| Formula | Space group | Theory | Result |
|---|---|---|---|
| As2Au2BaSr | No. 164 | r2SCAN+rVV10 | mean Bader charge (Ba) 1.36 e; mean Bader charge (Sr) 1.47 e; mean Bader charge (Au) -0.67 e; mean Bader charge (As) -0.75 e |
| HS2V | No. 11 | r2SCAN+rVV10 | gap slope with pressure -6.9 meV/GPa; theoretical gap slope with log volume 0.24 eV; theoretical least direct gap slope with log volume 0.08 eV; log moment slope with log volume 0.20; hydrostatic bulk modulus 34.6 GPa |